First-principles data

DFT (r2SCAN) gives SrRhO6Br (space group P312) an elastic constant C13 of 54.95 GPa, an elastic constant C33 of 124.7 GPa, an elastic constant C44 of 44.28 GPa, a Poisson's ratio (Hill average) of 0.295, a longitudinal speed of sound in a polycrystal of 5.880 km/s and a transverse speed of sound in a polycrystal of 3.169 km/s.